crystal, space group, functional, average bond length from Al to its 4 closest atoms [Å]
ordered ZnAl1.5Ga0.5Se2S2, P222, DFT-PBEsol, 2.324
In4AlGaP2Bi4, C222, DFT (r2SCAN), 2.738